Computed values

Task: estimate the r²SCAN result for Dy3GaO6 (Cmc21).
Answer: n-type DOS effective mass 0.45 m_0, electron effective density of states (Nc) at 300 K 7.6e+18 per cm³, energy of the next conduction band above the lowest one 1.00 eV, effective mass (holes) 2.1 m_0, valence-band density-of-states effective mass 4.0 m_0 and effective density of states in the valence band at 300 K 2e+20 per cm³

Q: What does r2SCAN+rVV10 give for C20H18Fe3N4O18 (P-1, no. 2)?
A: The n-type DOS effective mass is 7.0 m_0, the electron effective density of states (Nc) at 300 K is 4.7e+20 per cm³, the splitting between the lowest CB and the next like-spin CB is 0.03 eV, the valence-band density-of-states effective mass is 18 m_0, the effective density of states in the valence band at 300 K is 1.9e+21 per cm³ and the VB1–VB2 splitting in the spin channel of the VBM is 0.00 eV.

Q: What does r²SCAN give for Mg2Be3(PO4)3(OH)·6H2O (P6_3, no. 173)?
A: The n-type DOS effective mass is 0.51 m_0, the electron effective density of states (Nc) at 300 K is 9.2e+18 per cm³, the energy of the next conduction band above the lowest one is 1.88 eV, the effective mass (holes) is 26 m_0, the valence-band density-of-states effective mass is 12 m_0 and the effective density of states in the valence band at 300 K is 9.9e+20 per cm³.

Task: estimate the r2SCAN+rVV10 result for K2HgGeBr6 (R3, no. 146).
Answer: n-type DOS effective mass 0.67 m_0, electron effective density of states (Nc) at 300 K 1.4e+19 per cm³, energy of the next conduction band above the lowest one 3.08 eV, effective mass (holes) 0.61 m_0, valence-band density-of-states effective mass 2.2 m_0 and effective density of states in the valence band at 300 K 8.3e+19 per cm³

Task: estimate the r²SCAN result for Na2AgTcF8 (Cmmm).
Answer: n-type DOS effective mass 6.3 m_0, electron effective density of states (Nc) at 300 K 4e+20 per cm³, splitting between the lowest CB and the next like-spin CB 1.81 eV, effective mass (holes) 35 m_0, valence-band density-of-states effective mass 18 m_0 and effective density of states in the valence band at 300 K 2e+21 per cm³

Task: estimate the r2SCAN+U result for Ce6OsBr10 (P-1).
Answer: n-type DOS effective mass 12 m_0, electron effective density of states (Nc) at 300 K 1e+21 per cm³, splitting between the lowest CB and the next like-spin CB 0.00 eV, effective mass (holes) 17 m_0, valence-band density-of-states effective mass 7.0 m_0 and effective density of states in the valence band at 300 K 4.7e+20 per cm³

Task: estimate the r2SCAN+rVV10 result for BiSb3Te6 (R-3m, no. 166).
Answer: n-type DOS effective mass 0.30 m_0, electron effective density of states (Nc) at 300 K 4.1e+18 per cm³, energy of the next conduction band above the lowest one 0.11 eV, effective mass (holes) 0.14 m_0, valence-band density-of-states effective mass 0.14 m_0 and effective density of states in the valence band at 300 K 1.3e+18 per cm³

Task: estimate the r²SCAN result for Li4RhZrO6 (C2, no. 5).
Answer: n-type DOS effective mass 9.5 m_0, electron effective density of states (Nc) at 300 K 7.4e+20 per cm³, splitting between the lowest CB and the next like-spin CB 2.34 eV, E_CBM(opposite spin) − E_CBM 2.05 eV, effective mass (holes) 4.9 m_0 and valence-band density-of-states effective mass 4.1 m_0

Q: What does r2SCAN+rVV10 give for C5H9N2O8Yb (C222_1, no. 20)?
A: The n-type DOS effective mass is 16 m_0, the electron effective density of states (Nc) at 300 K is 1.5e+21 per cm³, the splitting between the lowest CB and the next like-spin CB is 0.00 eV, the E_CBM(opposite spin) − E_CBM is 3.70 eV, the valence-band density-of-states effective mass is 17 m_0 and the effective density of states in the valence band at 300 K is 1.8e+21 per cm³.

Task: estimate the r²SCAN result for Na2HoSbS4 (P2/m, no. 10).
Answer: n-type DOS effective mass 0.71 m_0, electron effective density of states (Nc) at 300 K 1.5e+19 per cm³, energy of the next conduction band above the lowest one 0.55 eV, effective mass (holes) 0.59 m_0, valence-band density-of-states effective mass 0.89 m_0 and effective density of states in the valence band at 300 K 2.1e+19 per cm³

Task: estimate the r²SCAN result for CsRh5S8 (C2/m, no. 12).
Answer: n-type DOS effective mass 5.3 m_0, electron effective density of states (Nc) at 300 K 3.1e+20 per cm³, energy of the next conduction band above the lowest one 0.17 eV, effective mass (holes) 2.0 m_0, valence-band density-of-states effective mass 4.5 m_0 and effective density of states in the valence band at 300 K 2.4e+20 per cm³

Task: estimate the r²SCAN result for Sr16Cu8O23 (P-1).
Answer: n-type DOS effective mass 9.5 m_0, electron effective density of states (Nc) at 300 K 7.4e+20 per cm³, splitting between the lowest CB and the next like-spin CB 0.11 eV, effective mass (holes) 10 m_0, valence-band density-of-states effective mass 14 m_0 and effective density of states in the valence band at 300 K 1.3e+21 per cm³

Q: What does r²SCAN give for Cs2AcIO6 (R-3m, no. 166)?
A: The n-type DOS effective mass is 0.75 m_0, the electron effective density of states (Nc) at 300 K is 1.6e+19 per cm³, the energy of the next conduction band above the lowest one is 0.70 eV, the effective mass (holes) is 15 m_0, the valence-band density-of-states effective mass is 8.3 m_0 and the effective density of states in the valence band at 300 K is 6e+20 per cm³.

Q: What does r2SCAN+U give for Sr3Ta2VO9 (P-3m1)?
A: The n-type DOS effective mass is 1.5 m_0, the electron effective density of states (Nc) at 300 K is 4.6e+19 per cm³, the splitting between the lowest CB and the next like-spin CB is 0.18 eV, the effective mass (holes) is 2.3 m_0, the valence-band density-of-states effective mass is 5.7 m_0 and the effective density of states in the valence band at 300 K is 3.4e+20 per cm³.

Task: estimate the r2SCAN+rVV10 result for C4H6N6O5 (P2_1, no. 4).
Answer: n-type DOS effective mass 22 m_0, electron effective density of states (Nc) at 300 K 2.7e+21 per cm³, energy of the next conduction band above the lowest one 0.00 eV, effective mass (holes) 6.2 m_0, valence-band density-of-states effective mass 4.6 m_0 and effective density of states in the valence band at 300 K 2.5e+20 per cm³

Task: estimate the r2SCAN+rVV10 result for FrAuH2 (R-3m, no. 166).
Answer: n-type DOS effective mass 1.3 m_0, electron effective density of states (Nc) at 300 K 3.7e+19 per cm³, energy of the next conduction band above the lowest one 0.00 eV, effective mass (holes) 1.4 m_0, valence-band density-of-states effective mass 2.2 m_0 and effective density of states in the valence band at 300 K 8.4e+19 per cm³